Computed values

| Formula | Case | Method | Remark | Result |
|---|---|---|---|---|
| amorphous SiO2 with 4.1 OH per nm² | reaction iPrOH → OiPr* + H* (by O-H scission, opening one of the surface's Si-O bonds; iPrOH = isopropanol), 1.45 nm² cell, gas at 10 Pa | transition-state theory on HSE06-D3(BJ)//r²SCAN+rVV10 | r2SCAN+rVV10 missed its lab check on sticking probabilities; a higher saddle may lie on the way; a lower path may exist; one patch of a glass that a learned potential made; the slab has a lower form; with estimated vibrations | Arrhenius activation energy of the reaction from the adsorbed state (250 °C) 1.40 eV; log10 of the rate constant of the reaction from the adsorbed state in s⁻¹ (250 °C) -0.6; log10 of the reverse rate constant in s⁻¹ (250 °C) 1.7; log10 of the forward rate per site in s⁻¹, ignoring the reverse reaction (250 °C) -3.6 |
| a-Al2O3 (7.2 OH/nm²) | reaction O-H* + MoO2Cl2 → O-MoO2Cl* + HCl at a full inhibitor layer of HCOOH (bound by HCOOH + OH* → CHO2* + H2O; 4.5 per nm²), 1.11 nm² surface unit cell, gas-phase pressure of 10 Pa | transition-state theory on rev-vdW-DF2//r²SCAN+rVV10 | not checked against measurements; an unconfirmed saddle; one patch of a glass that a learned potential made; the slab has a lower form; with estimated vibrations | Arrhenius activation energy of the reaction from the adsorbed state (400 °C) 1.82 eV; log10 of the rate constant of the reaction from the adsorbed state in s⁻¹ (400 °C) -0.4; log10 of the reverse rate constant in s⁻¹ (400 °C) 11.1; log10 of the reaction probability per collision (400 °C) -12.2 |
| a-Si3N4 surface bearing 4.3 NH2 groups and 4.3 NH groups per nm² | reaction N-H* + Si3H8 → N-SiH2(SiH3)* + SiH4, 1.16 nm² surface unit cell, gas-phase pressure of 10 Pa | transition-state theory on HSE06-D3(BJ)//r²SCAN+rVV10 | r2SCAN+rVV10 missed its lab check on sticking probabilities; its edge-sharing tetrahedra may be unusually reactive; one patch of a glass that a learned potential made; other bonds change too; the saddle may be that of another motion; the slab has a lower form | Arrhenius activation energy of the reaction from the adsorbed state (250 °C) 1.09 eV; log10 of the rate constant of the reaction from the adsorbed state in s⁻¹ (250 °C) 2.1; log10 of the reverse rate constant in s⁻¹ (250 °C) -3.3; log10 of the reaction probability per collision (250 °C) -8.4 |
| amorphous HfO2 with 6.7 OH per nm² | reaction O-H* + Hf(NMe2)4 → O-Hf(NMe2)3* + HNMe2 (Hf(NMe2)4 = tetrakis(dimethylamido)hafnium) at a full inhibitor layer of acetylacetone (enol) (bound by Hacac + OH* → C5H7O2* + H2O; 3.3 per nm²), less one molecule per cell,, 1.19 nm² cell, gas at 10 Pa | transition-state theory on ωB97M-V//r²SCAN+rVV10 | not checked against measurements; a surface atom is drawn up, over an unknown barrier; an unconfirmed saddle; one patch of a glass that a learned potential made; with estimated vibrations | Arrhenius activation energy of the reaction from the adsorbed state (250 °C) 1.48 eV; log10 of the rate constant of the reaction from the adsorbed state in s⁻¹ (250 °C) -5.5; log10 of the reverse rate constant in s⁻¹ (250 °C) 4.5; log10 of the reaction probability per collision (250 °C) -17.4 |
| clean W(110) surface | reaction Mo(MeCp)(CO)2(NO) → Mo(MeCp)(CO)(NO)* + CO* (Mo(MeCp)(CO)2(NO) = dicarbonyl(methylcyclopentadienyl)(nitrosyl)molybdenum) at a full inhibitor layer of (dimethylamino)trimethylsilane (bound by SiMe3(NMe2) → SiC5H14N* + ½ H2; 2.0 per nm²), 1.48 nm² surface unit cell, gas-phase pressure of 10 Pa | transition-state theory on rev-vdW-DF2//r²SCAN+rVV10 | not checked against measurements; from a constrained structure, not a true saddle; the inhibitors move aside, over an unknown barrier; the top may be a constrained point on the way into the layer; with estimated vibrations | Arrhenius activation energy of the reaction from the adsorbed state (250 °C) 0.75 eV; log10 of the rate constant of the reaction from the adsorbed state in s⁻¹ (250 °C) 4.8; log10 of the reaction probability per collision (250 °C) -9.2 |
| pristine TiN(100) | reaction triazole → C2H2N3* + H* (by N-H scission, on the surface's metal atoms; triazole = 1,2,4-triazole), 1.16 nm² surface unit cell, gas-phase pressure of 10 Pa | transition-state theory on optB88-vdW//r²SCAN+rVV10 | r2SCAN+rVV10 missed its lab check on sticking probabilities; with estimated vibrations | Arrhenius activation energy of the reaction from the adsorbed state (250 °C) 0.89 eV; log10 of the rate constant of the reaction from the adsorbed state in s⁻¹ (250 °C) 4.3; log10 of the reverse rate constant in s⁻¹ (250 °C) -1.5; log10 of the reaction probability per collision (250 °C) -2.8 |
| clean Ru(0001) surface | reaction HfCp(NMe2)3 → C11H22HfN3* + H* (by C-H scission; HfCp(NMe2)3 = (cyclopentadienyl)tris(dimethylamido)hafnium) at a full inhibitor layer of hexafluoroacetylacetone (enol) (bound by Hhfac → C5HO2F6* + ½ H2; 2.5 per nm²), less one molecule per cell,, 1.57 nm² surface unit cell, gas-phase pressure of 10 Pa | transition-state theory on optB88-vdW//r²SCAN+rVV10 | not checked against measurements; with estimated vibrations | Arrhenius activation energy of the reaction from the adsorbed state (250 °C) 0.79 eV; log10 of the rate constant of the reaction from the adsorbed state in s⁻¹ (250 °C) 5.5; log10 of the reaction probability per collision (250 °C) 0.0 |